First-principles data

GaCuSr2 (space group R3m) | HSE06 (remark: doubtful: it includes the strain energy of another functional's geometry) | ΔE_f: -0.24 eV per atom
Cd4Pt (space group I4/m) | HSE06 | ΔE_f: -0.23 eV per atom
Mo3WTaS10 (space group Cm), isolated sheet, 1 layer | rVV10 | ΔE_f: -0.90 eV per atom
NbTiC2 (space group P4/mmm) | PET-MAD-S 1.6 (machine-learned potential) | ΔE_f: -0.90 eV per atom
In5Cl3I2 (space group C2/m) | WC (remark: doubtful: it includes the strain energy of another functional's geometry) | ΔE_f: -0.76 eV per atom
Pd2LaMg (space group R-3m) | PBEsol | ΔE_f: -0.70 eV per atom
AgCoCl3 (space group Cmc21) | r2SCAN+D3(BJ) (remark: not the ground state) | ΔE_f: -0.86 eV per atom
Cd4BeS5 (space group I-4) | PET-OMAD-S+D3(BJ) (machine-learned potential) | ΔE_f: -0.75 eV per atom
AgMgCsS2 (space group Cmme) | PBEsol | ΔE_f: -1.04 eV per atom
Pd2Ni2Zn3 (space group R-3m) | r2SCAN (remark: doubtful: it includes the strain energy of another functional's geometry) | ΔE_f: -0.31 eV per atom
Nb5TiC2As2 (space group Amm2) | PET-MAD-S 1.6 (machine-learned potential) | ΔE_f: -0.78 eV per atom
AgCs2Cl (space group Cmcm) | HSE06 (remark: doubtful: it includes the strain energy of another functional's geometry) | ΔE_f: -1.00 eV per atom
InV5B2 (space group Immm) | PBEsol | ΔE_f: -0.20 eV per atom
SrCaF2 (space group R-3m) | r2SCAN+SOC (remark: doubtful: it includes the strain energy of another functional's geometry) | ΔE_f: -3.11 eV per atom
Rh2MoO6 (space group P42/mnm) | PBEsol | ΔE_f: -1.32 eV per atom
LuCo2Ge2 (space group I4/mmm) | r2SCAN+rVV10 | ΔE_f: -0.54 eV per atom
Al4NiRh2Ru (space group P4mm) | r2SCAN | ΔE_f: -0.96 eV per atom
AlTiBr6 (space group R-3) | MACE-MPA-0 (machine-learned potential) | ΔE_f: -1.20 eV per atom
In4SbTe3 (space group I4/mmm) | r2SCAN | ΔE_f: -0.33 eV per atom
Zr2Ni2Ge3 (space group Cmcm) | r2SCAN | ΔE_f: -0.65 eV per atom
Ag3CdPt (space group Cm) | PBEsol | ΔE_f: -0.08 eV per atom
Ta3W4Mo2 (space group P-3m1) | vdW-DF-C09 | ΔE_f: -0.09 eV per atom
Ba5S4Te (space group Immm) | r2SCAN | ΔE_f: -2.33 eV per atom
SnInPd5Ni (space group Amm2) | MACE-MPA-0 (machine-learned potential) | ΔE_f: -0.39 eV per atom
Zr6Hf2SiCN4 (space group C2) | r2SCAN | ΔE_f: -1.28 eV per atom
Al2Sr3As4 (space group C2/c) | PBEsol | ΔE_f: -0.96 eV per atom
trigonal InNa3Cl6 | HSE06 | ΔE_f: -1.68 eV per atom
AuNiPt4 (space group P4/mmm) | WC (remark: doubtful: it includes the strain energy of another functional's geometry) | ΔE_f: 0.00 eV per atom
In3Te2 (space group R-3m) | PBEsol | ΔE_f: -0.24 eV per atom
Ni2Pt (space group Cmcm) | PET-OMat-S (machine-learned potential) | ΔE_f: -0.08 eV per atom
V2AuCuAg4Te8 (space group I-4m2) | PET-OMat-S (machine-learned potential) | ΔE_f: -0.19 eV per atom
PdYGe2 (space group P21/m) | r2SCAN | ΔE_f: -0.77 eV per atom